Simulation summary

## Zn2PbAs3 [Cm]
DFT (r2SCAN) results
ΔH<sub>f</sub>: -0.10 eV/atom

## MgIn<sub>2</sub>HfO<sub>6</sub> [R-3, No. 148]
SevenNet-l3i5 (machine-learned potential) results
softest optical mode frequency at q = 0 (negative if unstable): 115.1 cm⁻¹